Computed values

EAM (force field) run on tetragonal Fe2Co2Pd in No. 107, +1.5% isotropic strain within the (100) plane finished: strain energy Es = 1.925 meV atom⁻¹, ⟨σ∥⟩ (tension positive) = 1.759 GPa
PET-MAD-S 1.6+D3(BJ) (machine-learned potential) run on hexagonal WMoS2Se2 in No. 187 finished: elastic tensor component C44 = 22.76 GPa, ν_VRH = 0.205
HSEsol run on cubic Ba3WS6 in No. 225 finished: calculated energy band gap = 0.6 eV
PBE+U run on orthorhombic manganese tetraborate in No. 31 finished: a-axis lattice constant = 10.74 Å, cell length b = 4.413 Å, c-axis length = 4.219 Å
DFT-LDA run on Mg2SnGeO6 in R3 finished: electron effective mass = 0.33 mₑ
DFT (PBE) run on monoclinic Ga2Al5As7 in No. 5 finished: calculated direct gap Eg,dir = 1.532 eV
PET-OMAD-S+D3(BJ) (machine-learned potential) run on rhombohedral In5Sb4Bi in No. 160 finished: modulus of rigidity (Hill average) = 19.46 GPa, VRH-averaged elastic modulus E = 50.54 GPa, elastic tensor component C11 = 71.62 GPa, elastic tensor component C12 = 29.10 GPa, elastic tensor component C13 = 23.97 GPa, elastic tensor component C33 = 79.01 GPa
PBEsol+U run on Mg3Sn2O5 in I4/mmm, on the lattice of Mg3Zn2O5 finished: calculated energy band gap = 0.0 eV